First-principles data

Compound  Symmetry  System  Theory  Atomic volume [Å³/atom]
InAlN2  Cm  -  PET-OMat-S+D3(BJ) (machine-learned potential)  12.9
Al5PAs4  R3m  +0.5% biaxial strain in the (0001) plane  revTPSS  22.6